Simulation summary

Formula	Space group	Case	Theory	Computed E_g (direct) [eV]
S2TlY	R-3m	lattice parameters set to TlBiS2 values	RPBE	2.411